Q: What does DFT (r2SCAN) give for Ti₂Zn₂C [#166]?
A: The position of the reflectivity dip is 440 nm and the reflectance at the dip is 52 %.